Simulation summary

[HSE] orthorhombic HgLiFrTeSe (space group C222_1): calculated min. direct gap = 1.497 eV
[GGA-PBEsol] rhombohedral PdMgO3 (space group R-3): B0 = 170 GPa